DFT results

We ran r2SCAN+rVV10 on rescaled rev-vdW-DF2 geometries on Ge in place of one Al atom 2.9 Å below the Al-terminated NiAl(100) surface (remark: the same calculation in rev-vdW-DF2 missed its lab check on pure metals) and found that its segregation energy E_seg with respect to the same type of site at a depth of 5.7 Å (negative if this site is favoured) is 0.09 eV.
When (0001) intrinsic stacking fault of type I2 with an Cu interstitial in InN (indium nitride) (P6_3mc) (charge state +1) is calculated with PBEsol on r2SCAN geometries (remark: not checked against measurements), the minimum segregation energy over sites in the planar fault, for the side of the polar fault on which the defect has the lower energy, negative if bound to the fault is -0.086 eV.
We ran PBEsol on r2SCAN geometries on substitutional Zn on the Ga site at the (111) intrinsic stacking fault in GaN (gallium nitride) (F-43m) (charge state -1) (remark: not checked against measurements) and found that its dopant segregation energy at the site closest to the fault plane, taken from the side of the polar fault with the lower dopant energy, negative values meaning segregation is favored is 0.109 eV and its dopant segregation energy at the most favorable site near the fault, taken from the side of the polar fault with the lower dopant energy, negative values meaning segregation is favored is 0.000 eV.
We ran r2SCAN meta-GGA on Li substituting for Cd at the I2 intrinsic stacking fault on (0001) in CdS (cadmium sulfide) (P6_3mc) (charge state -1) (remark: not checked against measurements) and found that its dopant segregation energy at the site closest to the fault plane, taken from the side of the polar fault with the lower dopant energy, negative values meaning segregation is favored is 0.035 eV and its dopant segregation energy at the most favorable site near the fault, taken from the side of the polar fault with the lower dopant energy, negative values meaning segregation is favored is 0.007 eV.